At the DFT-r2SCAN level, C49 ZrSi2 shows a density of states N(E) averaged over approximately E_F ± 0.4 eV of 0.255 states/eV per atom.